Calculated properties

r2SCAN run on orthorhombic Sr8Pd3Pt2 (space group #65) finished: interband imaginary permittivity ε″ at 3 eV = 4.2, interband imaginary permittivity ε″ at 5 eV = 4.0
r2SCAN run on monoclinic MgZn3Ga (space group #11) finished: spectral width of the hyperbolic regime = 0.00 eV, average imaginary part of the interband relative permittivity (800–2500 nm) = 71